{"formula": "tetragonal MgCdCo2Ni2In2", "sg": "#115", "case": "P = 6 GPa", "xc": "DFT-r2SCAN", "net magnetic moment μ [μ_B/atom]": 0.34}
{"formula": "orthorhombic ZrTaNbMoS8", "sg": "#25", "xc": "DFT-r2SCAN", "net magnetic moment μ [μ_B/atom]": 0.08}
{"formula": "cubic Cu2TiO4", "sg": "#227", "xc": "WC", "net magnetic moment μ [μ_B/atom]": 0.28}
{"formula": "tetragonal PrSCl", "sg": "#129", "case": "sheared by +1.2% between the [110] and [001] axes", "xc": "B3LYP", "net magnetic moment μ [μ_B/atom]": 0.67}
{"formula": "tetragonal MoCrPt6", "sg": "#123", "xc": "DFT-PBEsol", "net magnetic moment μ [μ_B/atom]": 0.53}
{"formula": "WCo5Pd2", "sg": "Fmmm", "xc": "DFT-PBEsol", "remark": "doubtful", "net magnetic moment μ [μ_B/atom]": 0.69}
{"formula": "rhombohedral Mn12Si5", "sg": "#155", "xc": "DFT-PBEsol", "net magnetic moment μ [μ_B/atom]": 0.95}
{"formula": "Ti2RuFeO6", "sg": "Cm", "xc": "HSEsol", "net magnetic moment μ [μ_B/atom]": 0.40}
{"formula": "cubic Ba2RuFeO6", "sg": "#225", "case": "-1.5% uniaxial strain parallel to [111]", "xc": "DFT-HSE06", "net magnetic moment μ [μ_B/atom]": 0.80}
{"formula": "tetragonal FeCo8", "sg": "#139", "xc": "DFT-r2SCAN", "net magnetic moment μ [μ_B/atom]": 1.89}
{"formula": "CsCl-type CoSi", "sg": "Pm-3m", "case": "spins alternating (111) planes", "xc": "DFT-PBEsol", "net magnetic moment μ [μ_B/atom]": 0.00}
{"formula": "spinel GeFe2O4", "xc": "DFT-r2SCAN", "net magnetic moment μ [μ_B/atom]": 1.14}
{"formula": "TaNi7", "sg": "Fm-3m", "xc": "DFT-r2SCAN", "net magnetic moment μ [μ_B/atom]": 0.28}
{"formula": "monoclinic CuCo2CrO4", "sg": "#12", "xc": "DFT-r2SCAN", "net magnetic moment μ [μ_B/atom]": 0.56}
{"formula": "cubic CuCr4AlSe8", "sg": "#216", "case": "-1% uniaxial strain parallel to [110]", "xc": "DFT (LDA)", "net magnetic moment μ [μ_B/atom]": 0.85}
{"formula": "rhombohedral V2Se3Te", "sg": "#160", "case": "in the unit cell of Mo2Se3Te", "xc": "r²SCAN+rVV10", "net magnetic moment μ [μ_B/atom]": 0.34}